First-principles data

α-cristobalite SiO2(101) with 4.9 single silanols per nm², etch step (*NH)Si(CH3)3 + HF(g) → *NH2 + SiF(CH3)3(g) (HF breaking the last Si-N back bond), 1.63 nm² cell | r2SCAN+rVV10 | ΔZPE of reaction (isolated reactants to isolated products): 0.07 eV